According to PBEsol ΔSCF on r2SCAN+rVV10 geometries, a surface Rh atom (bonded to 9 Rh, and to Cl of the adsorbate; level with the adsorbate-free surface's top heavy atom; one of 6 alike) beside intact adsorbed WCl6 on clean Rh(111) surface (at a coverage of 1.01/nm²) (remark: its lab check passed, but had no case like this; at best metastable, as a reacted form is lower) has a BE(Rh 3d5/2) relative to the Fermi edge with single-line experimental calibration of 306.96 eV and a rhodium 3d5/2 core-electron binding energy shift (ΔCEBE) from the same level in the substrate of -0.26 eV.